PET-OMat-S (machine-learned potential) predicts that SnSi2Ge3 (I-4m2) (-1.5% biaxial strain in the (001) plane) has a lowest optical phonon at the zone centre (negative if imaginary) of 61.43 cm⁻¹.